DFT results

formula	case	method	remark	switching barrier [meV per formula unit]	energy of the reversed state relative to the start, with the dopants left in place [meV per formula unit]	spontaneous polarization (half the charge switched along c) [μC/cm²]
polar orthorhombic Hf0.5Zr0.5O2 whose cation sites are 6.25% Al and 3.12% Ce, with 1.56% of the O sites vacant to compensate	zero stress, single Zr15Hf14Al2CeO63 SQS, homogeneous polarization switching via Pbcm, O ions crossing the cation planes	DFT-r2SCAN	not checked against measurements	161.9	24.4	76.0